DFT results

Compound  Case  Method  Result
complex of TaH4F with SiH3F formed when TaH3F2 and SiH4 exchange ligands in the gas phase  singlet  ωB97X-D3(BJ)  d(Si–F) for the bond formed by the reaction 1.62 Å; silicon-fluorine bond order from Mayer analysis for the bond that the reaction forms 1.08
precursor complex in the gas-phase ligand metathesis of AlF3 with SiH(CH3)3 giving AlHF2 and SiF(CH3)3  singlet  ωB97X-D3(BJ)  d(Si–F) for the bond formed by the reaction 3.19 Å; silicon-fluorine bond order from Mayer analysis for the bond that the reaction forms 0.00
TS for the abstraction SiF4 + GeH3 → SiF3 + GeH3F in the gas phase  doublet path  ωB97X-D3(BJ)  Si-F distance (breaking bond) 2.03 Å; Mayer bond order (MBO) of the Si–F bond being broken 0.41; d(Ge–F) of the forming bond 1.88 Å; Mayer bond order of the forming Ge-F bond 0.58
gas-phase TS for protolytic formation of SiF2(OH)2 from SiF3OH and H2O with release of HF  singlet path  ωB97X-D3(BJ)  Si-F distance (breaking bond) 1.96 Å; Mayer bond order (MBO) of the Si–F bond being broken 0.56; H-O distance (breaking bond) 1.14 Å; Mayer bond order (MBO) of the H–O bond being broken 0.56; d(Si–O) of the forming bond 1.77 Å; Mayer bond order of the forming Si-O bond 0.85
the second intermediate in the aqueous cleavage of the Si-F bond of Si(SiH3)3-F (a cluster model of silicon after a halogen's etch) by water  2 further explicit waters, in pure water, associative path; at this point: adduct  B3LYP-D4/C-PCM  r(Si–F_leaving) 1.843 Å; internuclear separation R(Si–O) of the new bond 1.746 Å; angle between the newly formed bond and the leaving-group bond 84 degrees